1. BaGa₂O₄ (barium gallate) (space group Ama2, No. 40): r2SCAN hole mass (harmonic mean over directions) 1.591 m_e, highest zone-centre vibration of the computed cell 804.3 cm⁻¹
2. Sc₂Si₄O₁₁ (space group P1̄, No. 2): LDA (remark: doubtful) hole mass (harmonic mean over directions) 5.648 m_e